DFT results

Magnéli phase V5O9 was studied in HSE06, harmonic, where its HSE06 zero-point energy equals 76.0 meV per atom, its HSE06 frequency of the lowest cell-doubling zone-boundary mode (imaginary modes shown as negative) equals 83 1/cm, its maximum phonon frequency (HSE06) equals 908 1/cm, its O mean force constant ⟨F⟩ from HSE06 equals 230 N/m and its centroid of the O partial phonon DOS (HSE06) equals 460 1/cm.